Relaxed structures from a DFT study of interstitial Si at the Si core of the 90° Shockley partial in SiC (F-43m)

They can include metastable forms and reference structures, such as a clean host or a free molecule. Learned potentials proposed many of the starting structures, and made any amorphous part.

The defect in the dipole's cell (C288Si289, charge -2), relaxed in r2SCAN:
577
Lattice="15.0888 -15.1411 0.0158 16.9147 15.1411 -0.0209 0 0 12.3218" pbc="T T T"
C 15.691 -12.926 0.013
Si 17.434 -12.269 0.021
C 12.052 -10.43 0.01
C 17.383 -10.386 0.011
Si 13.831 -9.783 0.011
Si 19.133 -9.721 0.01
C 8.447 -7.9 0.013
C 19.129 -7.854 0.006
Si 20.899 -7.241 0.004
C 20.924 -5.371 0.005
Si 22.697 -4.78 0.021
C 22.753 -2.897 0.022
C 27.848 -2.924 0.007
Si 2.896 -2.189 0.022
C 2.577 -0.298 0.03
Si 0.786 0.321 -0.001
Si 10.931 0.43 0.012
C 27.262 2.148 0.005
C 5.815 2.325 0.017
Si 29.036 2.821 -0.005
Si 12.801 2.869 -0.006
C 12.855 4.743 0.002
C 18.158 4.737 -0.002
C 23.55 4.677 0.027
Si 25.351 5.32 0.002
Si 9.341 5.379 -0.008
Si 14.627 5.364 -0.001
Si 19.953 5.357 0.002
C 9.338 7.237 0
C 14.637 7.247 0.004
C 19.974 7.257 0
Si 11.105 7.845 0.019
Si 16.406 7.883 -0.002
Si 21.764 7.888 0.004
C 11.083 9.709 0.047
C 16.371 9.773 -0.005
C 21.748 9.789 -0.008
Si 12.83 10.348 0.004
Si 18.139 10.412 -0.007
C 18.041 12.301 -0.015
Si 14.473 12.902 -0.017
Si 23.539 2.754 0.063
Si 24.522 -2.325 0.17
Si 5.879 0.461 0.159
C 25.057 -0.503 0.606
C 7.349 -0.317 0.798
C 26.59 -0.501 1.317
C 13.043 -12.944 1.549
C 20.01 -10.334 1.549
C 11.136 -7.912 1.547
C 16.486 -7.881 1.546
C 21.77 -7.869 1.541
Si 12.931 -7.265 1.546
Si 18.253 -7.236 1.546
C 12.973 -5.368 1.542
C 18.29 -5.36 1.541
C 7.563 -5.317 1.545
Si 9.399 -4.735 1.542
Si 14.775 -4.732 1.54
Si 20.061 -4.741 1.544
C 20.15 -2.861 1.535
C 3.872 -2.79 1.544
C 9.471 -2.847 1.525
C 14.888 -2.845 1.538
Si 11.344 -2.188 1.521
Si 16.698 -2.202 1.532
Si 5.725 -2.025 1.522
C 22.174 -0.378 1.487
C 11.684 -0.301 1.547
C 16.945 -0.316 1.516
Si 13.478 0.319 1.536
Si 18.763 0.316 1.491
Si 30.165 0.305 1.514
C 13.636 2.212 1.534
C 18.964 2.205 1.523
Si 15.424 2.845 1.533
Si 20.793 2.808 1.53
Si 4.936 2.947 1.546
Si 10.195 2.92 1.55
C 15.496 4.734 1.539
C 20.849 4.712 1.54
C 26.243 4.654 1.538
C 10.217 4.779 1.541
Si 6.683 5.419 1.519
Si 11.988 5.37 1.544
Si 17.279 5.367 1.537
C 22.672 7.248 1.547
C 17.297 7.262 1.538
Si 13.752 7.865 1.545
Si 19.081 7.897 1.537
C 13.718 9.744 1.547
C 19.057 9.795 1.533
Si 15.469 10.391 1.535
Si 20.845 10.456 1.528
C 15.374 12.277 1.523
Si 17.115 12.928 1.524
C 16.876 14.821 1.524
Si 14.8 -12.297 1.556
C 14.732 -10.41 1.551
Si 11.131 -9.819 1.552
Si 16.495 -9.762 1.553
Si 23.544 -7.289 1.551
Si 7.551 -7.244 1.556
C 23.542 -5.442 1.558
Si 25.292 -4.84 1.624
Si 21.921 -2.266 1.551
Si 26.966 -2.335 1.554
Si 3.339 0.367 1.604
C 3.212 2.259 1.554
C 8.419 2.4 1.576
Si 26.263 2.72 1.552
Si 22.655 5.327 1.565
C 11.99 7.236 1.556
C 25.265 -2.998 1.714
C 5.065 -0.199 1.689
C 24.381 2.104 1.655
Si 23.918 0.232 1.866
Si 8.192 0.631 1.941
Si 8.613 -2.131 3.042
C 19.551 -0.329 3.049
C 29.273 -0.343 3.014
Si 21.339 0.273 3.015
Si 27.397 0.257 2.964
C 15.693 -12.925 3.101
Si 17.435 -12.267 3.109
C 12.049 -10.438 3.089
C 17.381 -10.387 3.099
Si 13.829 -9.787 3.089
Si 19.132 -9.735 3.097
C 8.448 -7.899 3.094
C 13.824 -7.897 3.084
C 19.123 -7.87 3.09
Si 10.25 -7.263 3.091
Si 15.604 -7.253 3.085
Si 20.887 -7.256 3.085
C 10.283 -5.357 3.089
C 15.648 -5.368 3.079
C 20.901 -5.404 3.084
Si 22.667 -4.839 3.091
Si 12.095 -4.724 3.084
Si 17.429 -4.725 3.079
Si 6.663 -4.63 3.081
C 22.677 -3.015 3.087
C 27.85 -2.909 3.102
C 12.186 -2.822 3.085
C 17.539 -2.843 3.073
C 6.67 -2.646 3.088
Si 2.884 -2.188 3.075
Si 14.037 -2.202 3.078
Si 19.324 -2.214 3.072
C 2.548 -0.301 3.135
C 9.185 -0.291 3.14
C 14.297 -0.317 3.082
Si 0.78 0.322 3.097
Si 16.108 0.321 3.068
Si 10.913 0.354 3.105
C 11.023 2.239 3.08
C 16.289 2.212 3.069
C 21.659 2.16 3.093
C 27.237 2.154 3.065
C 5.799 2.403 3.096
Si 18.089 2.843 3.067
Si 29.025 2.809 3.063
Si 12.802 2.852 3.08
Si 7.542 3.04 3.092
C 12.851 4.734 3.084
C 18.164 4.739 3.074
C 23.547 4.678 3.126
C 7.562 4.863 3.078
Si 25.352 5.319 3.085
Si 9.344 5.41 3.078
Si 14.625 5.36 3.08
Si 19.961 5.362 3.079
C 14.635 7.243 3.083
C 9.34 7.26 3.083
C 19.984 7.27 3.077
Si 11.111 7.846 3.101
Si 16.404 7.882 3.078
Si 21.779 7.91 3.08
C 11.094 9.698 3.128
C 16.368 9.77 3.075
C 21.774 9.837 3.07
Si 12.831 10.354 3.093
Si 18.135 10.409 3.069
C 18.035 12.296 3.062
Si 14.467 12.911 3.056
Si 5.94 0.547 3.163
Si 23.528 2.756 3.183
Si 24.357 -2.347 3.266
C 23.849 -0.515 3.727
C 22.309 -0.497 4.4
Si 8.168 0.524 4.414
C 26.734 -0.387 4.55
C 13.028 -12.949 4.627
Si 14.793 -12.301 4.636
C 14.727 -10.414 4.633
C 20.015 -10.339 4.649
Si 11.151 -9.8 4.631
Si 16.491 -9.764 4.636
C 11.149 -7.903 4.625
C 16.484 -7.883 4.628
C 21.768 -7.851 4.633
Si 12.939 -7.261 4.623
Si 23.544 -7.274 4.64
Si 7.55 -7.237 4.631
Si 18.25 -7.238 4.628
C 12.984 -5.369 4.616
C 18.285 -5.365 4.622
C 23.544 -5.422 4.645
C 7.56 -5.303 4.625
Si 20.055 -4.751 4.621
Si 9.385 -4.687 4.625
Si 14.781 -4.732 4.618
C 20.137 -2.882 4.616
C 3.821 -2.815 4.62
C 9.427 -2.758 4.629
C 14.898 -2.846 4.612
Si 21.905 -2.321 4.609
Si 26.961 -2.277 4.632
Si 11.329 -2.167 4.642
Si 16.704 -2.2 4.612
Si 5.596 -2.135 4.615
C 16.947 -0.315 4.606
Si 3.409 0.349 4.65
Si 13.482 0.331 4.636
Si 18.745 0.32 4.594
Si 30.137 0.301 4.581
C 3.238 2.244 4.634
C 13.654 2.22 4.617
C 18.953 2.211 4.611
C 8.423 2.35 4.597
Si 15.437 2.846 4.612
Si 20.775 2.824 4.617
Si 26.333 2.799 4.638
Si 4.955 2.936 4.648
Si 10.203 2.913 4.614
C 15.502 4.737 4.618
C 20.844 4.724 4.624
C 26.279 4.699 4.621
C 10.213 4.775 4.613
Si 22.65 5.342 4.645
Si 6.679 5.44 4.621
Si 11.99 5.369 4.626
Si 17.283 5.367 4.616
C 11.99 7.235 4.638
C 17.298 7.26 4.617
C 22.67 7.26 4.626
Si 13.754 7.864 4.626
Si 19.08 7.891 4.617
C 13.721 9.739 4.626
C 19.048 9.788 4.611
Si 15.469 10.392 4.614
Si 20.829 10.431 4.608
C 15.373 12.281 4.602
Si 17.114 12.93 4.601
C 16.86 14.82 4.604
Si 25.302 -4.826 4.683
C 25.279 -2.976 4.74
C 5.189 -0.253 4.684
C 11.66 -0.28 4.672
C 24.553 2.137 4.741
Si 24.986 0.256 4.953
C 7.776 -0.298 6.014
Si 21.512 0.264 6.045
C 10.29 -5.357 6.143
C 12.221 -2.842 6.146
Si 8.339 -2.169 6.1
Si 19.337 -2.21 6.148
C 19.642 -0.331 6.095
C 29.352 -0.347 6.135
Si 16.118 0.324 6.143
Si 27.561 0.256 6.085
C 21.691 2.162 6.134
Si 7.574 2.961 6.142
C 7.568 4.813 6.145
C 18.039 12.302 6.146
Si 14.474 12.902 6.145
C 15.699 -12.928 6.177
Si 17.443 -12.276 6.184
C 12.055 -10.436 6.17
C 17.384 -10.39 6.177
Si 13.832 -9.786 6.172
Si 19.131 -9.722 6.176
C 8.448 -7.892 6.172
C 13.827 -7.897 6.164
C 19.128 -7.853 6.17
Si 10.251 -7.264 6.16
Si 15.606 -7.252 6.166
Si 20.894 -7.229 6.169
C 15.651 -5.367 6.16
C 20.922 -5.363 6.168
Si 22.697 -4.777 6.183
Si 6.612 -4.7 6.165
Si 12.106 -4.732 6.152
Si 17.431 -4.723 6.161
C 22.753 -2.895 6.183
C 27.848 -2.922 6.168
C 6.533 -2.804 6.161
C 17.545 -2.839 6.153
Si 2.885 -2.192 6.171
Si 14.055 -2.204 6.152
C 2.619 -0.303 6.2
C 14.334 -0.319 6.15
Si 0.805 0.321 6.169
Si 6.024 0.379 6.212
Si 10.96 0.491 6.245
C 27.262 2.147 6.167
C 16.291 2.215 6.154
C 5.861 2.277 6.17
C 11.087 2.349 6.152
Si 18.088 2.846 6.152
Si 23.539 2.756 6.224
Si 29.037 2.817 6.157
Si 12.842 2.897 6.156
C 18.161 4.739 6.158
C 23.551 4.681 6.187
C 12.874 4.765 6.164
Si 25.352 5.323 6.162
Si 9.342 5.395 6.154
Si 14.64 5.377 6.161
Si 19.956 5.358 6.163
C 9.339 7.248 6.16
C 14.643 7.256 6.165
C 19.974 7.258 6.16
Si 11.107 7.851 6.18
Si 16.409 7.888 6.159
Si 21.764 7.889 6.164
C 11.084 9.713 6.208
C 16.371 9.776 6.155
C 21.74 9.793 6.153
Si 12.832 10.35 6.165
Si 18.138 10.411 6.152
Si 24.522 -2.325 6.331
C 25.055 -0.503 6.767
Si 8.859 0.504 7.26
C 26.587 -0.501 7.479
C 9.434 -2.77 7.593
C 22.172 -0.377 7.648
C 8.454 2.316 7.638
C 13.048 -12.945 7.71
Si 14.806 -12.298 7.717
C 14.733 -10.412 7.713
C 20.018 -10.349 7.702
Si 11.133 -9.826 7.707
Si 16.496 -9.765 7.715
C 11.142 -7.925 7.694
C 16.487 -7.882 7.708
C 21.767 -7.86 7.702
Si 12.934 -7.27 7.701
Si 23.543 -7.285 7.713
Si 7.553 -7.242 7.715
Si 18.252 -7.235 7.709
C 12.983 -5.375 7.692
C 18.289 -5.359 7.704
C 23.541 -5.44 7.72
C 7.562 -5.31 7.699
Si 9.389 -4.698 7.658
Si 14.781 -4.733 7.697
Si 20.061 -4.738 7.708
C 20.149 -2.859 7.698
C 3.834 -2.81 7.717
C 14.901 -2.846 7.693
Si 21.921 -2.265 7.713
Si 26.966 -2.335 7.715
Si 11.364 -2.168 7.662
Si 16.707 -2.2 7.692
Si 5.622 -2.146 7.73
C 11.791 -0.303 7.703
C 16.961 -0.315 7.676
Si 3.467 0.349 7.738
Si 13.536 0.323 7.697
Si 18.771 0.317 7.653
Si 30.172 0.305 7.676
C 3.247 2.236 7.705
C 13.661 2.219 7.696
C 18.968 2.206 7.686
Si 26.262 2.719 7.712
Si 15.439 2.849 7.697
Si 20.795 2.809 7.692
Si 4.962 2.924 7.696
Si 10.211 2.945 7.687
C 15.504 4.739 7.7
C 20.851 4.714 7.701
C 26.244 4.651 7.696
C 10.22 4.796 7.7
Si 22.656 5.328 7.726
Si 6.681 5.431 7.676
Si 11.996 5.378 7.704
Si 17.283 5.369 7.699
C 11.992 7.242 7.717
C 17.298 7.263 7.7
C 22.673 7.251 7.707
Si 13.754 7.869 7.707
Si 19.08 7.893 7.699
C 13.72 9.747 7.709
C 19.05 9.791 7.695
Si 15.471 10.393 7.697
Si 20.833 10.432 7.695
C 15.378 12.279 7.686
Si 17.119 12.929 7.687
C 16.891 14.819 7.687
Si 25.292 -4.839 7.786
C 5.31 -0.252 7.794
C 24.38 2.104 7.816
C 25.264 -2.998 7.876
Si 23.917 0.232 8.028
C 9.168 -0.301 8.911
Si 27.397 0.257 9.124
C 12.049 -10.438 9.248
Si 13.828 -9.788 9.249
C 8.45 -7.909 9.247
C 13.823 -7.898 9.244
C 19.124 -7.873 9.247
Si 10.253 -7.278 9.224
Si 15.603 -7.253 9.246
Si 20.888 -7.259 9.247
C 10.292 -5.383 9.191
C 15.647 -5.368 9.241
C 20.9 -5.405 9.248
Si 12.099 -4.735 9.225
Si 17.428 -4.724 9.242
Si 6.673 -4.649 9.248
C 22.676 -3.016 9.249
C 12.204 -2.837 9.217
C 17.539 -2.842 9.237
C 6.673 -2.668 9.241
Si 14.05 -2.203 9.229
Si 19.323 -2.213 9.236
Si 8.643 -2.14 9.168
C 14.337 -0.32 9.242
C 19.552 -0.328 9.215
C 29.274 -0.344 9.173
Si 0.821 0.323 9.243
Si 10.92 0.334 9.2
Si 16.127 0.32 9.232
Si 21.339 0.273 9.179
C 11.022 2.233 9.218
C 16.294 2.213 9.235
C 27.238 2.153 9.225
C 5.802 2.375 9.247
Si 12.8 2.849 9.232
Si 18.092 2.843 9.231
Si 29.026 2.809 9.222
Si 7.555 2.989 9.175
C 12.851 4.733 9.242
C 18.165 4.739 9.237
C 7.567 4.833 9.2
Si 25.352 5.313 9.243
Si 9.34 5.404 9.235
Si 14.626 5.359 9.24
Si 19.961 5.36 9.241
C 14.635 7.244 9.244
C 9.338 7.256 9.244
C 19.984 7.268 9.239
Si 16.405 7.882 9.24
Si 21.78 7.904 9.244
C 16.369 9.771 9.237
C 21.776 9.831 9.234
Si 18.136 10.408 9.235
C 18.038 12.299 9.229
Si 14.468 12.911 9.218
C 15.707 -12.927 9.257
Si 17.452 -12.279 9.264
C 17.387 -10.396 9.255
Si 19.136 -9.74 9.25
Si 22.666 -4.84 9.253
C 27.851 -2.909 9.263
Si 2.886 -2.195 9.259
C 2.629 -0.302 9.268
C 21.659 2.16 9.255
Si 23.527 2.755 9.344
C 23.547 4.675 9.287
Si 11.11 7.845 9.263
C 11.093 9.697 9.29
Si 12.831 10.353 9.255
Si 24.357 -2.348 9.428
Si 5.997 0.521 9.378
C 23.849 -0.516 9.889
Si 8.153 0.578 10.134
C 22.309 -0.499 10.562
Si 9.413 -4.765 10.731
C 9.502 -2.905 10.682
C 26.733 -0.388 10.709
Si 30.144 0.302 10.731
C 8.404 2.367 10.691
C 16.873 14.82 10.744
C 13.03 -12.947 10.784
Si 14.796 -12.301 10.792
C 14.728 -10.413 10.791
C 20.017 -10.337 10.799
Si 11.148 -9.799 10.789
Si 16.493 -9.766 10.792
C 11.145 -7.901 10.779
C 16.483 -7.884 10.787
C 21.774 -7.872 10.789
Si 7.552 -7.256 10.788
Si 12.935 -7.26 10.782
Si 23.545 -7.281 10.801
Si 18.25 -7.24 10.786
C 12.977 -5.369 10.773
C 18.284 -5.366 10.783
C 23.544 -5.427 10.806
C 7.573 -5.34 10.774
Si 20.055 -4.754 10.784
Si 25.301 -4.829 10.845
Si 14.776 -4.733 10.779
C 20.136 -2.884 10.779
C 3.841 -2.814 10.788
C 14.892 -2.847 10.775
Si 21.904 -2.322 10.771
Si 26.96 -2.278 10.793
Si 11.347 -2.21 10.767
Si 16.7 -2.2 10.776
Si 5.636 -2.139 10.798
C 11.664 -0.309 10.774
C 16.946 -0.316 10.777
Si 3.424 0.344 10.829
Si 13.48 0.319 10.769
Si 18.744 0.32 10.761
C 3.24 2.24 10.796
C 13.636 2.211 10.776
C 18.952 2.21 10.775
Si 15.426 2.842 10.774
Si 20.774 2.822 10.78
Si 26.333 2.798 10.798
Si 4.952 2.944 10.796
Si 10.178 2.898 10.75
C 15.496 4.733 10.779
C 20.842 4.722 10.786
C 26.278 4.697 10.781
C 10.213 4.765 10.77
Si 22.648 5.337 10.807
Si 6.692 5.41 10.767
Si 11.984 5.362 10.783
Si 17.28 5.365 10.778
C 11.989 7.23 10.798
C 17.297 7.259 10.779
C 22.669 7.251 10.787
Si 13.752 7.861 10.786
Si 19.08 7.891 10.779
C 13.721 9.737 10.787
C 19.051 9.788 10.774
Si 15.469 10.392 10.776
Si 20.836 10.431 10.775
C 15.374 12.282 10.763
Si 17.116 12.929 10.766
C 25.279 -2.978 10.901
C 5.211 -0.255 10.889
C 24.553 2.135 10.901
Si 24.986 0.256 11.114
Si 8.807 -0.299 12.035
Si 8.521 -2.433 12.248
Si 21.511 0.263 12.207
Si 27.563 0.257 12.243
C 13.822 -7.893 12.326
Si 10.25 -7.27 12.324
Si 15.603 -7.251 12.326
C 10.286 -5.371 12.31
C 15.645 -5.366 12.322
Si 6.626 -4.716 12.314
Si 12.098 -4.737 12.315
Si 17.427 -4.725 12.323
C 6.603 -2.833 12.289
C 12.208 -2.844 12.312
C 17.541 -2.841 12.317
Si 14.041 -2.208 12.315
Si 19.334 -2.212 12.31
C 14.296 -0.322 12.314
C 19.64 -0.332 12.259
C 29.356 -0.347 12.288
Si 16.097 0.322 12.307
C 16.28 2.212 12.315
C 21.69 2.16 12.296
C 11.021 2.291 12.315
Si 18.081 2.844 12.313
Si 7.563 2.917 12.292
C 7.572 4.783 12.305
